Calculated properties

BaRu2Ga5 (Immm); SevenNet-l3i5 (machine-learned potential) (remark: doubtful: it relaxed to a cell whose proportions differ from the given one's by over 8%); atomic volume 22.4 A^3/atom
Sn2HgBi2 (I4/mmm); r²SCAN; atomic volume 36.3 A^3/atom
Sc2TaCo (Imm2), +1% biaxial strain in the (010) plane; PET-OMAD-S (machine-learned potential); atomic volume 17.8 A^3/atom
ordered Cd0.125Mg0.875S0.625Se0.375 (P3m1); r²SCAN; atomic volume 24.3 A^3/atom